DFT results

GGA-PBEsol run on BaSrCa2O2Te2 (P3m1) finished: mh* (harmonic average over directions) = 0.769 m0, GH = 16.08 GPa, Hill-averaged Young's modulus = 42.76 GPa, elastic stiffness constant C11 = 55.55 GPa, elastic stiffness constant C12 = 32.58 GPa
r²SCAN run on SnPb3Ge2Si2 (C2, No. 5) finished: average DOS within approximately ±0.4 eV of the Fermi level = 0.136 states/eV per atom, excess enthalpy over a mechanical mixture of I212121 Sn2GeSi and I212121 Pb2GeSi = 0.979 meV per atom
GGA-PBEsol run on TaRhAl (Imma, No. 74), at the lattice parameters of TaCuAl (remark: without LO-TO splitting) finished: highest phonon wavenumber at q = 0 (without LO–TO splitting) = 545 cm^-1
SevenNet-l3i5 (machine-learned potential) run on Cu2TlAlS4 (I-4, No. 82) finished: cell volume per atom = 20.7 Å³/atom